First-principles data

In2CF2 (space group P-3m1, No. 164); DFT-PBEsol; G_H: 46.11 GPa; aggregate Young's modulus Y (VRH): 121.9 GPa; single-crystal elastic constant C11: 207.2 GPa; single-crystal elastic constant C12: 74.34 GPa; single-crystal elastic constant C13: 99.49 GPa; single-crystal elastic constant C33: 112.4 GPa
Cu2MgSiO4 (space group C2/m, No. 12); DFT-PBEsol; G_H: 73.66 GPa; aggregate Young's modulus Y (VRH): 190.6 GPa; ν_VRH: 0.294; longitudinal wave velocity of the polycrystalline aggregate: 7.117 km s⁻¹; v_t (polycrystal): 3.845 km s⁻¹